Relaxed structures from a DFT study of interstitial Ni at the As core of the perfect 60° dislocation in GaAs (F-43m)

They can include metastable forms and reference structures, such as a clean host or a free molecule. Learned potentials proposed many of the starting structures, and made any amorphous part.

The defect in the dipole's cell (As288Ga288Ni, charge +1, net moment 1 μB), relaxed in r2SCAN:
577
Lattice="18.9511 -19.7375 -0.8986 22.6495 19.7375 0.508 0 0 16.0337" pbc="T T T"
As 24.827 -0.433 -0.225
As 23.019 -3.709 0.014
Ga 18.34 -2.883 0.005
Ga 25.324 -2.87 0.015
Ga 23.181 -6.172 0.14
As 16.104 -3.756 0.087
As 20.64 -16.86 0.209
Ga 23.015 -16.023 0.203
As 23.181 -13.557 0.231
Ga 25.539 -12.76 0.238
As 25.601 -10.271 0.224
Ga 20.927 -9.453 0.221
As 20.876 -6.992 0.163
As 27.955 -6.914 0.201
Ga 16.27 -6.198 0.225
As 30.337 -3.43 0.189
Ga 16.123 -16.035 0.269
As 16.276 -13.58 0.328
Ga 18.579 -12.741 0.265
As 18.624 -10.285 0.267
Ga 27.942 -9.43 0.256
Ga 30.295 -5.983 0.267
Ga 14.07 -9.478 0.388
As 14.013 -7.054 0.394
Ga 11.647 -3.017 0.416
As 11.132 -0.643 0.391
As 11.787 -10.286 0.513
Ga 32.878 -2.735 0.494
Ga 9.476 -6.37 0.622
As 7.163 -7.048 0.726
As 9.474 -3.986 0.745
As 40.425 -0.437 0.665
As 33.503 -0.316 0.739
Ga 35.915 0.447 0.695
As 36.462 2.869 0.84
Ga 5.168 -2.86 0.876
Ga 1.195 0.442 1.047
Ga 32.14 3.972 1.01
Ga 34.447 7.045 0.962
As 5.698 -0.441 1.072
Ga 8.115 0.326 1.061
As 8.778 2.746 1.12
As 29.904 3.113 1.146
As 32.134 6.361 1.063
Ga 11.278 3.454 1.226
As 11.293 6.013 1.224
Ga 27.566 7.077 1.243
Ga 29.817 10.282 1.165
Ga 13.613 6.977 1.275
As 13.643 9.482 1.252
As 27.525 9.496 1.259
Ga 16.001 10.274 1.342
Ga 25.333 13.587 1.342
Ga 25.45 3.744 1.415
As 18.417 6.141 1.397
As 25.318 6.188 1.356
Ga 20.725 6.981 1.403
As 20.67 9.441 1.377
Ga 22.977 10.281 1.353
As 23.028 12.737 1.381
As 16.064 12.761 1.355
Ga 18.426 13.558 1.397
As 25.502 16.039 1.421
As 14.459 -0.546 1.534
As 16.241 2.834 1.472
As 23.216 2.859 1.508
Ga 18.565 3.676 1.506
As 18.621 16.021 1.459
Ga 20.997 16.864 1.466
Ga 16.691 0.373 1.683
Ga 23.626 0.42 1.737
As 21.371 -0.443 1.755
As 28.275 -0.356 1.776
As 19.526 -3.72 2.028
Ga 21.801 -2.885 1.989
As 26.606 -3.655 2.064
Ga 14.941 -2.938 2.075
Ga 28.949 -2.768 2.121
Ga 30.271 0.906 2.065
Ga 19.534 -16.022 2.222
Ga 22.036 -12.732 2.239
As 22.092 -10.267 2.228
Ga 24.419 -9.451 2.22
As 17.424 -7.015 2.229
As 24.389 -6.976 2.16
Ga 19.702 -6.175 2.16
Ga 26.714 -6.135 2.184
As 17.199 -16.883 2.26
As 19.709 -13.564 2.262
Ga 15.182 -12.728 2.346
As 29.107 -10.307 2.281
Ga 17.485 -9.461 2.277
As 31.472 -6.877 2.305
As 15.2 -10.294 2.376
Ga 12.872 -6.26 2.416
As 12.751 -3.842 2.404
Ga 10.642 -9.519 2.54
Ga 33.854 -6.12 2.453
As 34.015 -3.636 2.506
As 10.616 -7.119 2.599
Ga 36.452 -2.861 2.57
As 36.97 -0.431 2.688
Ga 39.352 0.422 2.678
Ga 6.078 -6.205 2.754
Ga 8.468 -3.088 2.789
Ga 32.572 0.733 2.787
As 6.165 -3.772 2.854
Ga 35.464 3.791 2.863
As 35.541 6.213 2.945
As 2.265 -0.416 3.046
As 33.173 3.088 2.983
As 9.061 -0.715 3.087
Ga 4.641 0.435 3.075
As 5.191 2.864 3.106
Ga 7.628 3.629 3.123
As 7.742 6.118 3.15
Ga 30.999 7.119 3.09
As 30.967 9.52 3.147
Ga 28.764 3.907 3.167
As 28.721 6.314 3.229
Ga 10.112 6.906 3.198
Ga 12.471 10.334 3.24
As 12.536 2.665 3.287
As 14.877 6.235 3.304
As 24.116 9.457 3.349
Ga 26.398 10.308 3.279
As 26.429 12.744 3.329
As 26.601 2.915 3.426
As 21.889 6.158 3.416
Ga 17.286 6.949 3.413
Ga 24.169 7.008 3.364
As 17.173 9.43 3.36
Ga 19.511 10.258 3.381
As 19.569 12.725 3.399
Ga 21.901 13.561 3.395
Ga 24.431 16.887 3.44
Ga 13.226 0.165 3.471
As 19.778 2.85 3.531
Ga 15.095 3.55 3.5
Ga 22.052 3.703 3.498
As 22.095 16.02 3.461
As 17.914 -0.455 3.73
Ga 20.174 0.402 3.722
Ga 27.047 0.499 3.728
As 24.827 -0.433 3.784
As 23.019 -3.709 4.023
Ga 18.347 -2.893 4.013
Ga 25.324 -2.87 4.025
Ni 13.172 4.813 4.034
Ga 23.181 -6.172 4.149
As 16.107 -3.758 4.098
As 20.641 -16.86 4.219
Ga 23.017 -16.023 4.216
As 23.186 -13.557 4.243
As 25.603 -10.272 4.235
Ga 20.927 -9.453 4.23
As 20.876 -6.993 4.173
As 27.957 -6.919 4.213
Ga 16.272 -6.2 4.234
As 30.337 -3.432 4.198
Ga 16.123 -16.035 4.277
As 16.276 -13.58 4.336
Ga 25.547 -12.761 4.254
Ga 18.579 -12.741 4.274
As 18.624 -10.285 4.276
Ga 27.946 -9.436 4.272
Ga 30.296 -5.986 4.28
Ga 14.07 -9.48 4.395
As 14.014 -7.056 4.4
Ga 11.651 -3.002 4.432
As 11.147 -0.611 4.404
As 11.787 -10.287 4.521
Ga 32.877 -2.736 4.503
Ga 9.481 -6.362 4.63
As 7.167 -7.043 4.735
As 40.425 -0.437 4.673
As 33.502 -0.316 4.747
Ga 35.914 0.447 4.703
As 9.477 -3.975 4.755
As 36.461 2.869 4.847
Ga 5.167 -2.863 4.883
Ga 32.14 3.972 5.019
Ga 34.446 7.045 4.97
As 5.7 -0.444 5.08
Ga 8.119 0.309 5.074
Ga 1.195 0.442 5.057
As 32.133 6.361 5.071
As 8.767 2.74 5.152
As 29.904 3.113 5.154
As 11.314 5.979 5.204
Ga 29.819 10.285 5.174
Ga 11.28 3.323 5.309
Ga 27.568 7.079 5.251
As 13.644 9.479 5.28
As 27.527 9.499 5.268
Ga 25.333 13.587 5.349
Ga 25.452 3.745 5.425
As 18.423 6.137 5.446
As 25.319 6.19 5.365
Ga 13.702 6.987 5.375
Ga 20.73 6.983 5.418
As 20.671 9.443 5.387
Ga 16.008 10.27 5.36
Ga 22.978 10.281 5.361
As 23.028 12.737 5.39
As 16.063 12.758 5.361
Ga 18.426 13.556 5.406
As 25.501 16.039 5.428
As 16.306 2.799 5.535
As 23.217 2.86 5.52
Ga 18.602 3.672 5.526
As 18.621 16.02 5.467
Ga 20.996 16.863 5.475
As 14.478 -0.551 5.593
Ga 16.72 0.35 5.708
Ga 23.628 0.421 5.747
As 21.372 -0.443 5.768
As 28.275 -0.356 5.784
As 19.526 -3.72 6.041
Ga 21.801 -2.885 5.999
As 26.606 -3.656 6.072
Ga 14.946 -2.951 6.092
Ga 28.949 -2.768 6.13
Ga 30.271 0.906 6.074
Ga 19.534 -16.021 6.231
Ga 22.036 -12.732 6.248
As 22.091 -10.267 6.237
Ga 24.419 -9.451 6.23
As 17.423 -7.015 6.239
As 24.389 -6.976 6.169
Ga 19.701 -6.175 6.17
Ga 26.714 -6.135 6.193
As 17.199 -16.882 6.268
As 19.709 -13.563 6.271
As 29.121 -10.325 6.289
Ga 17.484 -9.461 6.285
As 31.474 -6.879 6.315
Ga 15.182 -12.728 6.354
As 15.2 -10.294 6.384
Ga 12.873 -6.265 6.421
As 12.753 -3.849 6.411
Ga 10.641 -9.519 6.548
Ga 33.855 -6.121 6.463
As 34.015 -3.636 6.513
As 10.615 -7.12 6.607
Ga 36.453 -2.862 6.578
As 36.97 -0.431 6.695
Ga 39.352 0.422 6.686
Ga 6.075 -6.208 6.764
Ga 8.459 -3.098 6.803
Ga 32.572 0.733 6.795
As 6.157 -3.777 6.864
Ga 35.464 3.791 6.871
As 33.173 3.088 6.991
As 35.541 6.213 6.953
As 9.046 -0.73 7.105
As 2.269 -0.415 7.055
Ga 4.645 0.434 7.086
As 5.192 2.863 7.117
Ga 30.999 7.118 7.098
Ga 7.63 3.623 7.162
Ga 28.764 3.907 7.176
As 7.765 6.111 7.158
As 28.721 6.314 7.238
As 30.967 9.52 7.156
As 12.662 2.686 7.331
Ga 10.149 6.881 7.257
Ga 12.479 10.333 7.276
Ga 26.397 10.307 7.288
As 26.427 12.742 7.337
As 26.601 2.916 7.435
Ga 14.98 3.637 7.442
As 14.894 6.128 7.381
As 21.891 6.159 7.429
Ga 17.22 6.974 7.428
Ga 24.17 7.009 7.374
As 17.183 9.447 7.374
As 24.115 9.457 7.358
Ga 19.515 10.267 7.392
As 19.573 12.73 7.408
Ga 21.903 13.565 7.404
Ga 24.432 16.889 7.449
Ga 13.153 0.219 7.464
Ga 22.057 3.704 7.513
As 22.097 16.023 7.469
As 19.787 2.852 7.556
Ga 20.177 0.404 7.737
Ga 27.047 0.5 7.737
As 17.919 -0.458 7.759
As 24.827 -0.432 7.794
As 23.019 -3.708 8.033
Ga 18.347 -2.893 8.028
Ga 25.324 -2.869 8.033
As 16.109 -3.761 8.114
As 20.64 -16.859 8.227
Ga 23.016 -16.024 8.225
As 23.191 -13.557 8.248
As 25.604 -10.273 8.242
Ga 20.926 -9.452 8.239
As 20.875 -6.992 8.182
As 27.959 -6.922 8.217
Ga 16.271 -6.202 8.245
Ga 23.181 -6.171 8.158
As 30.337 -3.431 8.206
Ga 16.122 -16.034 8.285
As 16.275 -13.58 8.344
Ga 25.555 -12.761 8.26
Ga 18.578 -12.74 8.282
As 18.623 -10.285 8.284
Ga 27.949 -9.443 8.28
Ga 30.297 -5.985 8.288
Ga 14.07 -9.48 8.404
As 14.013 -7.057 8.409
Ga 11.644 -3.025 8.439
As 11.134 -0.651 8.408
As 11.786 -10.286 8.529
Ga 32.878 -2.736 8.511
Ga 9.474 -6.372 8.64
As 7.162 -7.05 8.744
As 40.426 -0.436 8.681
Ga 35.914 0.447 8.711
As 9.47 -3.99 8.764
As 33.503 -0.316 8.755
Ga 5.169 -2.859 8.894
As 36.461 2.869 8.855
Ga 32.14 3.972 9.027
Ga 34.446 7.045 8.978
As 5.707 -0.442 9.091
Ga 8.128 0.328 9.087
Ga 1.197 0.442 9.065
As 32.133 6.361 9.079
As 8.816 2.741 9.157
As 29.904 3.113 9.163
Ga 29.816 10.28 9.183
Ga 11.348 3.438 9.293
As 11.326 5.992 9.268
Ga 27.566 7.077 9.26
As 13.657 9.45 9.291
As 27.524 9.496 9.276
Ga 25.452 3.745 9.436
As 18.415 6.152 9.438
As 25.318 6.189 9.375
Ga 13.655 6.932 9.354
Ga 20.72 6.985 9.427
As 20.672 9.445 9.396
Ga 16.003 10.277 9.369
Ga 22.977 10.283 9.37
As 23.029 12.738 9.398
As 16.064 12.763 9.372
Ga 18.426 13.559 9.415
Ga 25.333 13.588 9.358
As 25.502 16.04 9.437
As 16.249 2.837 9.492
As 23.219 2.86 9.533
Ga 18.556 3.686 9.522
As 18.622 16.022 9.476
Ga 20.997 16.865 9.484
As 14.452 -0.548 9.576
Ga 16.678 0.387 9.7
As 21.372 -0.442 9.781
As 28.275 -0.354 9.793
Ga 23.628 0.421 9.757
Ga 21.801 -2.883 10.009
As 19.526 -3.719 10.053
As 26.606 -3.656 10.079
Ga 14.935 -2.937 10.096
Ga 28.949 -2.766 10.137
Ga 30.272 0.906 10.083
Ga 19.531 -16.021 10.238
As 22.091 -10.267 10.243
Ga 24.419 -9.45 10.237
As 17.423 -7.015 10.249
As 24.389 -6.975 10.176
Ga 19.701 -6.174 10.18
Ga 26.715 -6.136 10.198
As 17.197 -16.882 10.276
As 19.709 -13.563 10.277
Ga 22.037 -12.732 10.252
As 29.116 -10.315 10.302
Ga 17.484 -9.461 10.294
As 31.475 -6.881 10.321
Ga 15.182 -12.728 10.363
As 15.2 -10.294 10.393
Ga 12.871 -6.267 10.432
As 12.751 -3.854 10.421
Ga 33.853 -6.118 10.471
As 34.015 -3.635 10.522
Ga 10.64 -9.521 10.557
As 10.614 -7.123 10.617
Ga 36.453 -2.861 10.587
As 36.97 -0.43 10.704
Ga 39.352 0.422 10.694
Ga 6.074 -6.208 10.772
Ga 8.46 -3.097 10.811
Ga 32.573 0.733 10.804
As 6.158 -3.777 10.873
Ga 35.464 3.791 10.88
As 33.173 3.088 10.999
As 35.541 6.213 10.961
As 9.048 -0.729 11.113
As 2.269 -0.415 11.063
Ga 4.646 0.436 11.093
As 5.199 2.864 11.122
Ga 30.999 7.117 11.107
Ga 7.643 3.622 11.153
Ga 28.765 3.906 11.186
As 7.756 6.114 11.171
As 28.721 6.313 11.247
Ga 10.131 6.896 11.24
As 30.966 9.518 11.165
As 12.666 2.704 11.331
Ga 12.483 10.328 11.271
Ga 26.396 10.306 11.297
As 26.426 12.742 11.346
As 26.602 2.915 11.446
As 14.881 6.125 11.375
As 21.887 6.16 11.436
Ga 17.209 6.971 11.422
Ga 24.166 7.009 11.382
As 17.181 9.446 11.38
As 24.115 9.457 11.367
Ga 19.511 10.267 11.399
As 19.573 12.731 11.416
Ga 21.903 13.565 11.412
Ga 13.145 0.233 11.453
Ga 14.984 3.639 11.454
Ga 22.041 3.705 11.517
As 22.097 16.023 11.477
Ga 24.432 16.889 11.457
As 19.765 2.858 11.55
Ga 20.161 0.411 11.74
Ga 27.047 0.5 11.746
As 17.9 -0.443 11.751
As 24.828 -0.433 11.802
As 23.02 -3.709 12.041
Ga 18.338 -2.88 12.032
Ga 25.324 -2.87 12.041
As 16.103 -3.755 12.118
As 20.639 -16.859 12.233
Ga 23.014 -16.023 12.226
As 25.602 -10.27 12.249
Ga 20.926 -9.453 12.247
As 20.876 -6.992 12.191
As 27.956 -6.914 12.226
Ga 23.181 -6.172 12.166
As 30.337 -3.427 12.212
Ga 16.122 -16.034 12.294
As 23.183 -13.557 12.255
Ga 25.543 -12.76 12.265
Ga 18.579 -12.741 12.289
As 18.623 -10.286 12.293
Ga 27.945 -9.432 12.284
Ga 16.269 -6.196 12.252
Ga 30.296 -5.979 12.29
As 16.275 -13.58 12.352
Ga 14.07 -9.48 12.413
As 14.013 -7.058 12.418
Ga 11.644 -3.019 12.445
As 11.136 -0.644 12.414
As 11.787 -10.287 12.538
Ga 32.878 -2.735 12.52
Ga 9.475 -6.371 12.648
As 40.425 -0.436 12.689
Ga 35.915 0.447 12.72
As 7.162 -7.05 12.752
As 9.471 -3.988 12.772
As 33.503 -0.315 12.764
Ga 5.169 -2.858 12.902
As 36.461 2.87 12.865
Ga 32.141 3.972 13.036
Ga 34.447 7.045 12.988
As 5.706 -0.441 13.098
Ga 8.129 0.33 13.092
Ga 1.195 0.442 13.072
As 32.134 6.36 13.088
As 8.813 2.745 13.16
As 29.906 3.112 13.172
Ga 29.816 10.281 13.191
Ga 11.342 3.456 13.283
As 11.308 6.008 13.262
Ga 13.641 6.934 13.341
Ga 27.566 7.076 13.268
As 13.653 9.454 13.294
As 27.524 9.496 13.285
Ga 25.447 3.744 13.442
As 18.407 6.153 13.439
As 25.318 6.188 13.381
Ga 20.715 6.985 13.433
As 20.671 9.445 13.403
Ga 16 10.277 13.371
Ga 22.976 10.282 13.378
As 23.028 12.738 13.407
As 16.064 12.763 13.379
Ga 18.426 13.559 13.423
Ga 25.333 13.588 13.367
As 25.502 16.04 13.446
As 16.246 2.84 13.508
As 23.211 2.859 13.536
Ga 18.552 3.688 13.528
As 18.622 16.022 13.484
Ga 20.997 16.865 13.492
As 14.446 -0.542 13.578
Ga 16.673 0.39 13.706
As 21.368 -0.442 13.781
As 28.276 -0.355 13.802
Ga 23.624 0.421 13.762
Ga 21.798 -2.883 14.015
As 19.522 -3.716 14.055
As 26.606 -3.654 14.088
Ga 14.933 -2.931 14.102
Ga 28.95 -2.767 14.146
Ga 30.272 0.905 14.092
Ga 19.533 -16.022 14.246
Ga 24.418 -9.45 14.244
As 24.389 -6.975 14.185
Ga 19.7 -6.172 14.187
Ga 26.714 -6.133 14.206
As 17.199 -16.882 14.285
As 19.707 -13.564 14.286
Ga 22.034 -12.732 14.261
As 22.091 -10.268 14.252
As 29.11 -10.307 14.305
Ga 17.484 -9.461 14.302
As 17.423 -7.014 14.255
As 31.472 -6.87 14.324
Ga 15.182 -12.728 14.372
As 15.2 -10.293 14.403
Ga 12.871 -6.266 14.44
As 12.751 -3.852 14.427
Ga 33.854 -6.118 14.477
As 34.016 -3.634 14.531
Ga 10.641 -9.521 14.565
As 10.615 -7.122 14.625
Ga 36.453 -2.861 14.595
As 36.97 -0.431 14.713
Ga 39.352 0.422 14.703
Ga 6.075 -6.208 14.78
Ga 8.46 -3.096 14.818
Ga 32.573 0.733 14.813
As 6.158 -3.776 14.881
Ga 35.464 3.791 14.889
As 33.174 3.088 15.009
As 35.541 6.213 14.97
As 9.047 -0.727 15.12
As 2.267 -0.415 15.071
Ga 4.642 0.436 15.097
As 5.188 2.865 15.126
Ga 7.624 3.628 15.143
Ga 30.999 7.117 15.115
Ga 28.764 3.906 15.192
As 7.746 6.118 15.174
Ga 10.12 6.904 15.234
As 30.966 9.518 15.173
As 12.647 2.711 15.331
As 28.721 6.313 15.255
Ga 12.472 10.346 15.262
Ga 26.396 10.306 15.305
Ga 13.13 0.241 15.446
As 14.871 6.135 15.371
As 21.889 6.158 15.438
Ga 17.203 6.973 15.421
Ga 24.167 7.008 15.389
As 17.18 9.447 15.385
As 24.114 9.456 15.375
Ga 19.512 10.266 15.406
As 19.572 12.73 15.424
As 26.426 12.742 15.354
Ga 21.903 13.565 15.42
As 26.601 2.915 15.451
Ga 14.959 3.652 15.455
Ga 22.042 3.703 15.525
As 22.097 16.022 15.486
Ga 24.432 16.889 15.465
As 19.765 2.853 15.555
Ga 20.167 0.407 15.744
As 17.905 -0.445 15.753
Ga 27.046 0.499 15.753
